DFT results

[r2SCAN+rVV10 on r2SCAN geometries] Cl/Ge(100) at a coverage of 6.3 nm⁻² (substrate initially bare with p(2×2) buckled dimers), recoil ejection of GeCl from the surface, GeCl recoiling as a unit along the outward normal, bound to the surface by 3 Ge–Ge bonds, its Ge initially 2.03 Å below the uppermost atom, 1.28 nm² supercell at 0 K (remark: the same calculation in r2SCAN missed its lab check on differences between elements' cohesive energies): frozen-atom removal energy (to take neutral GeCl far away with every atom frozen) = 5.09 eV
[r2SCAN+rVV10 on r2SCAN geometries] hydroxylated m-HfO₂ (1̄11) with 2.3/nm² terminal OH and 2.3/nm² bridging OH, subsequently modified by replacing OH with Br (0.8/nm²), recoil ejection of Br from the surface, outermost surface Br, 3-fold coordinated to Hf, kicked straight out along the normal, lateral cell area 1.31 nm², 0 K (remark: not checked against measurements): frozen-atom removal energy (to take neutral Br far away with every atom frozen) = 5.22 eV
[PBEsol on r2SCAN geometries] initially adsorbate-free Mo(110) slab with N added at an areal density of 1.2 nm⁻², recoil ejection of N from the surface, outermost surface N, 4-fold coordinated to Mo, kicked straight out along the normal, lateral cell area 0.84 nm², 0 K (remark: the same calculation in r2SCAN missed its lab check on differences between elements' cohesive energies): frozen-atom removal energy (to take neutral N far away with every atom frozen) = 7.35 eV
[PBEsol on r2SCAN geometries] H/Si(100) at a coverage of 8.5 nm⁻² (substrate initially bare with p(2×2) buckled dimers), recoil ejection of H from the surface, H recoil perpendicular to and away from the surface, outermost site, 1 H–Si surface bond, cell area 1.18 nm², 0 K (remark: the same calculation in r2SCAN missed its lab check on differences between elements' cohesive energies): frozen-atom removal energy (to take neutral H far away with every atom frozen) = 3.51 eV
[r2SCAN] initially adsorbate-free TiN(100) slab with H added at an areal density of 1.4 nm⁻², recoil ejection of TiH from the surface, recoil group: whole TiH, direction: outward normal, Ti-N bonds to surface: 5, depth of group's Ti below highest atom: 1.75 Å, cell: 0.71 nm², temperature: 0 K (remark: not checked against measurements): frozen-atom removal energy (to take neutral TiH far away with every atom frozen) = 8.53 eV
[PBEsol on r2SCAN geometries] Si₀.₅Ge₀.₅(100) (2×1), H-capped on every dimer atom, with 6.5 nm⁻² of the H exchanged for Cl, recoil ejection of SiCl from the surface, recoil group: whole SiCl, direction: outward normal, Si-Ge bonds to surface: 3, depth of group's Si below highest atom: 2.03 Å, cell: 1.22 nm², temperature: 0 K (remark: not checked against measurements): frozen-atom removal energy (to take neutral SiCl far away with every atom frozen) = 5.48 eV
[r2SCAN] initially adsorbate-free Al(111) slab with Cl added at an areal density of 4.8 nm⁻², recoil ejection of AlCl from the surface, kick along the outward normal to the group fragment of 1 Al and 1 Cl as a whole with ligands that it shared with its neighbours, which has 9 Al-Al and 1 Cl-Al bonds to the surface and whose Al lies 5.60 Å below the highest atom, 0.83 nm² cell at 0 K (remark: this method missed its lab check on differences between elements' cohesive energies): frozen-atom removal energy (to take neutral fragment of 1 Al and 1 Cl far away with every atom frozen) = 5.09 eV
[PBEsol on r2SCAN geometries] α-cristobalite SiO2(101) with 4.9 Cl per nm², recoil ejection of SiCl from the surface, kick along the outward normal to the group SiCl as a whole, which has 3 Si-O bonds to the surface and whose Si lies 1.88 Å below the highest atom, 1.63 nm² cell at 0 K (remark: not checked against measurements): frozen-atom removal energy (to take neutral SiCl far away with every atom frozen) = 15.90 eV
[RPBE on r2SCAN geometries] initially bare amorphous InGaZnO4, then modified (added HF: 3.4 per nm²), recoil ejection of F from the surface, kick along the outward normal to the F atom, which has 1 F-In bond to the surface and lies 0.90 Å below the highest atom, 1.16 nm² cell at 0 K (remark: not checked against measurements; a learned potential made the glass): frozen-atom removal energy (to take neutral F far away with every atom frozen) = 4.88 eV
[RPBE on r2SCAN geometries] initially adsorbate-free Cu(111) slab with Cl added at an areal density of 6.1 nm⁻², recoil ejection of CuCl from the surface, kick along the outward normal to the group CuCl as a whole with ligands that it shared with its neighbours, which has 9 Cu-Cu and 2 Cl-Cu bonds to the surface and whose Cu lies 1.86 Å below the highest atom, 0.66 nm² cell at 0 K (remark: the same calculation in r2SCAN missed its lab check on differences between elements' cohesive energies): frozen-atom removal energy (to take neutral CuCl far away with every atom frozen) = 3.05 eV
[r2SCAN+rVV10 on r2SCAN geometries] β-Si₃N₄(0001) with a density of 6.0 nm⁻² F and 6.0 nm⁻² NH, recoil ejection of NH from the surface, kick 25° from the outward normal at a random open azimuth to the group NH as a whole, which has 2 N-Si bonds to the surface and whose N lies 1.32 Å below the highest atom, 1.50 nm² cell at 0 K (remark: not checked against measurements): frozen-atom removal energy (to take neutral NH far away with every atom frozen) = 7.74 eV
[r2SCAN] initially bare cubic TaN(100), then modified (added O: 10.4 per nm²), recoil ejection of O from the surface, outermost surface O, 2-fold coordinated to Ta, kicked straight out along the normal, lateral cell area 0.77 nm², 0 K (remark: not checked against measurements): frozen-atom removal energy (to take neutral O far away with every atom frozen) = 8.77 eV